ωB97M-V//ωB97X-D3(BJ) gives gaseous InCl2(OSiH3) (name: dichloro(siloxo)indium) an energy change of the anion on relaxation from the neutral geometry of -1.37 eV.

DD-PBE0 on r²SCAN geometries predicts that an extra Rb atom in amorphous Al2O3 (charge +1, Fermi level at mid-gap, mean over cells' lowest sites) (remark: not checked against measurements; a learned potential made the glass) has a solution energy referenced to the isolated Rb atom of -1.74 eV.

r²SCAN+rVV10 predicts that a substrate-free Hf0.5Zr0.5O2 film with a thickness of 6 cation layers, cut parallel to the (111) plane of the polar Pca21 crystal (polar c axis, alternating Hf and Zr planes, 1×2 supercell, 2 OH⁻ adsorbed on the positive surface and 2 H⁺ on the negative surface per 91 Å² cell) (remark: not checked against measurements) has an effective coordination number (ECoN) of cation layer 1 from the positive polar face of 6.0, an effective coordination number (ECoN) of cation layer 2 from the positive polar face of 6.7, an effective coordination number (ECoN) of cation layer 3 from the positive polar face of 6.8, an effective coordination number (ECoN) of cation layer 4 from the positive polar face of 6.8, an effective coordination number (ECoN) of cation layer 5 from the positive polar face of 6.8 and an effective coordination number (ECoN) of cation layer 6 from the positive polar face of 5.9.

ωB97M-V/C-PCM//B3LYP-D4 with no outer waters gives the substitution of C6H4N3⁻ for H2O in aqueous [Bi(H2O)8]³⁺ to form [Bi(C6H5N3)(OH)(H2O)6]²⁺ (ligand, in any protonation state: benzotriazole) (remark: the same calculation in ωB97M-V/SMD missed its lab check) a binding constant expressed as log10 K at 25 °C of 16.6.